Q: What does r2SCAN give for FeNiAs6 (C2/m, #12)?
A: The Vzz(Fe) is -1.63 ×10²¹ V/m², the iron electric field gradient (EFG) asymmetry parameter is 0.28, the Vzz(Ni) is -2.35 ×10²¹ V/m², the nickel electric field gradient (EFG) asymmetry parameter is 0.39, the modulus of the nickel nuclear quadrupole coupling e²Qq/h is 9.20 MHz and the frequency of the uppermost Ni NQR line is 4.71 MHz.

Task: estimate the r2SCAN+U+rVV10 result for Rb2WBr4F2 (C2/m).
Answer: Vzz(Br) 28.4 ×10²¹ V/m², bromine electric field gradient (EFG) asymmetry parameter 0.09, modulus of the bromine nuclear quadrupole coupling e²Qq/h 212 MHz, frequency of the uppermost Br NQR line 106 MHz, Vzz(F) 7.59 ×10²¹ V/m² and fluorine electric field gradient (EFG) asymmetry parameter 0.82

Q: What does r2SCAN give for Sc4Fe2Ga5 (P2/m)?
A: The Vzz(Fe) is 3.78 ×10²¹ V/m² and the iron electric field gradient (EFG) asymmetry parameter is 0.29.

Q: What does r2SCAN give for Y2Pd9Sb (P4/mmm, #123)?
A: The Vzz(Y) is 1.24 ×10²¹ V/m², the yttrium electric field gradient (EFG) asymmetry parameter is 0.00, the Vzz(Sb) is 0.69 ×10²¹ V/m², the antimony electric field gradient (EFG) asymmetry parameter is 0.00, the modulus of the antimony nuclear quadrupole coupling e²Qq/h is 9.04 MHz and the frequency of the uppermost Sb NQR line is 2.71 MHz.

Q: What does r2SCAN+rVV10 give for RbTlSiSe2S (C2/m, #12)?
A: The Vzz(Rb) is 2.81 ×10²¹ V/m², the rubidium electric field gradient (EFG) asymmetry parameter is 0.28, the modulus of the rubidium nuclear quadrupole coupling e²Qq/h is 9.08 MHz, the frequency of the uppermost Rb NQR line is 4.60 MHz, the Vzz(Tl) is -10.6 ×10²¹ V/m² and the thallium electric field gradient (EFG) asymmetry parameter is 0.16.

Q: What does r2SCAN give for Ag2BiV3S6 (P-62m, #189)?
A: The Vzz(Ag) is -6.60 ×10²¹ V/m², the silver electric field gradient (EFG) asymmetry parameter is 0.19, the Vzz(Bi) is 110 ×10²¹ V/m², the bismuth electric field gradient (EFG) asymmetry parameter is 0.06, the modulus of the bismuth nuclear quadrupole coupling e²Qq/h is 1119 MHz and the frequency of the uppermost Bi NQR line is 186 MHz.

Task: estimate the r2SCAN+rVV10 result for C4H12BN (P-1, #2).
Answer: Vzz(B) 1.69 ×10²¹ V/m², boron electric field gradient (EFG) asymmetry parameter 0.28, modulus of the boron nuclear quadrupole coupling e²Qq/h 1.66 MHz, frequency of the uppermost B NQR line 0.842 MHz, Vzz(N) -4.01 ×10²¹ V/m² and nitrogen electric field gradient (EFG) asymmetry parameter 0.52

Q: What does r2SCAN give for Ra2Pt3O8 (C2/m, #12)?
A: The Vzz(Ra) is -56.5 ×10²¹ V/m² and the radium electric field gradient (EFG) asymmetry parameter is 0.25.

Task: estimate the r2SCAN result for MnPd3Al2 (P4/mmm, #123).
Answer: Vzz(Mn) -1.28 ×10²¹ V/m², manganese electric field gradient (EFG) asymmetry parameter 0.00, modulus of the manganese nuclear quadrupole coupling e²Qq/h 10.2 MHz, frequency of the uppermost Mn NQR line 3.05 MHz and Vzz(Al) -0.01 ×10²¹ V/m²

Q: What does r2SCAN+U+rVV10 give for CsRbFeBr4 (P-1, #2)?
A: The Vzz(Cs) is 2.51 ×10²¹ V/m², the cesium electric field gradient (EFG) asymmetry parameter is 0.63, the modulus of the cesium nuclear quadrupole coupling e²Qq/h is 0.208 MHz, the frequency of the uppermost Cs NQR line is 0.043 MHz, the Vzz(Rb) is -2.68 ×10²¹ V/m² and the rubidium electric field gradient (EFG) asymmetry parameter is 0.95.

Q: What does r2SCAN give for cubic perovskite CsCdF3 (Pm-3m, #221)?
A: The Vzz(Cs) is 0.00 ×10²¹ V/m², the Vzz(Cd) is 0.00 ×10²¹ V/m², the Vzz(F) is 8.76 ×10²¹ V/m² and the fluorine electric field gradient (EFG) asymmetry parameter is 0.00.

Q: What does r2SCAN+rVV10 give for Tl3Bi2ScS6 (C2/m, #12)?
A: The Vzz(Bi) is -0.82 ×10²¹ V/m², the bismuth electric field gradient (EFG) asymmetry parameter is 0.60, the modulus of the bismuth nuclear quadrupole coupling e²Qq/h is 8.38 MHz, the frequency of the uppermost Bi NQR line is 1.36 MHz, the Vzz(Sc) is 0.57 ×10²¹ V/m² and the scandium electric field gradient (EFG) asymmetry parameter is 0.70.

Q: What does r2SCAN give for Na2FeIO6 (P21/c, #14)?
A: The Vzz(Na) is -0.71 ×10²¹ V/m², the sodium electric field gradient (EFG) asymmetry parameter is 0.70, the modulus of the sodium nuclear quadrupole coupling e²Qq/h is 1.79 MHz, the frequency of the uppermost Na NQR line is 0.965 MHz, the Vzz(Fe) is 0.46 ×10²¹ V/m² and the iron electric field gradient (EFG) asymmetry parameter is 0.86.

Q: What does r2SCAN give for Cr2C (Pnnm, #58)?
A: The Vzz(Cr) is -2.24 ×10²¹ V/m², the chromium electric field gradient (EFG) asymmetry parameter is 0.80, the modulus of the chromium nuclear quadrupole coupling e²Qq/h is 8.14 MHz, the frequency of the uppermost Cr NQR line is 4.49 MHz, the Vzz(C) is 0.16 ×10²¹ V/m² and the carbon electric field gradient (EFG) asymmetry parameter is 0.72.

Task: estimate the r2SCAN result for NbMnB4 (Pbam, #55).
Answer: Vzz(Nb) 2.72 ×10²¹ V/m², niobium electric field gradient (EFG) asymmetry parameter 1, modulus of the niobium nuclear quadrupole coupling e²Qq/h 21.1 MHz, frequency of the uppermost Nb NQR line 3.21 MHz, Vzz(Mn) -2.57 ×10²¹ V/m² and manganese electric field gradient (EFG) asymmetry parameter 0.03

Task: estimate the r2SCAN result for CaInGe (C2/m, #12).
Answer: Vzz(Ca) 0.84 ×10²¹ V/m², calcium electric field gradient (EFG) asymmetry parameter 0.50, modulus of the calcium nuclear quadrupole coupling e²Qq/h 0.826 MHz, frequency of the uppermost Ca NQR line 0.172 MHz, Vzz(In) 5.18 ×10²¹ V/m² and indium electric field gradient (EFG) asymmetry parameter 0.83